Computed values

When GaAs0.9375P0.0625/Ge on GaAs(110) is calculated with HSE06 + SOC, the ΔEv (first layer relative to the second layer) is -0.604 eV, the calculated bandgap of the first layer is 1.349 eV and the calculated bandgap of the second layer is 0.711 eV.
When a LaxY1−xLuO3 (x = 0.5)/SrHfO3 heterostructure on BaSnO3(001) is calculated with a dielectric-dependent hybrid + SOC, the ΔEv (first layer relative to the second layer) is 0.877 eV, the calculated bandgap of the first layer is 6.418 eV and the calculated bandgap of the second layer is 6.383 eV.
When a CaHfxTi1−xO3 (x = 0.25)/CaZrxSn1−xO3 (x = 0.75) heterostructure on SrTiO3(001) is calculated with a dielectric-dependent hybrid + SOC, the ΔEv (first layer relative to the second layer) is 0.453 eV, the calculated bandgap of the first layer is 4.043 eV and the calculated bandgap of the second layer is 6.589 eV.
We ran a dielectric-dependent hybrid + SOC on a SrTiO3/SrxPb1−xTiO3 (x = 0.5) heterostructure on KTaO3(001) and found that its ΔEv (first layer relative to the second layer) is -0.669 eV, its calculated bandgap of the first layer is 3.371 eV and its calculated bandgap of the second layer is 2.618 eV.
When an YxBi1−xLuO3 (x = 0.5)/SrHfxSn1−xO3 (x = 0.25) heterostructure on Y0.5Bi0.5LuO3(001) is calculated with a dielectric-dependent hybrid + SOC, the ΔEv (first layer relative to the second layer) is 1.477 eV, the calculated bandgap of the first layer is 4.124 eV and the calculated bandgap of the second layer is 5.061 eV.
When an AlxGa1−xN (x = 0.6875)/AlxGa1−xN (x = 0.5625) heterostructure on AlN(0001) is calculated with HSE06 + SOC (remark: this method failed a lab check: barrier for holes), the ΔEv (first layer relative to the second layer) is -0.069 eV.
When a β-Ga2O3/β-(AlxIn1−x)2O3 (x = 0.75) heterostructure on β-Al1.5In0.5O3(010) is calculated with a dielectric-dependent hybrid + SOC (remark: this method failed a lab check: barrier for holes), the ΔEv (first layer relative to the second layer) is 0.249 eV.
When a KxAg1−xTaO3 (x = 0.5)/BiScO3 heterostructure on K0.5Ag0.5TaO3(001) is calculated with a dielectric-dependent hybrid + SOC, the ΔEv (first layer relative to the second layer) is -0.702 eV, the calculated bandgap of the first layer is 3.584 eV and the calculated bandgap of the second layer is 3.577 eV.